HISS run on an O vacancy near the interface of amorphous ZrO2 on amorphous Al2O3, 3.2 Å into the amorphous ZrO2 from interface 1, at a site bonded to 3 Zr (remark: one site in one model; shallow levels aren't counted; a lower structure may be missing) finished: lowest-formation-energy charge state with the Fermi level at the valence band edge of amorphous ZrO2 = 2 e, stable charge state at the CBM of amorphous ZrO2 = 0.00 e